DFT results

Mg2ZnO3 (space group Cmc21) was studied in HSE, where its calculated minimum vertical gap between the valence and conduction bands equals 4.29 eV, its theoretical density equals 3.79 g cm⁻³ and its energy relative to the most stable decomposition products equals 57 meV/atom.

Sc2C3N6 (space group No. 167) was studied in HSE, where its calculated minimum vertical gap between the valence and conduction bands equals 4.71 eV.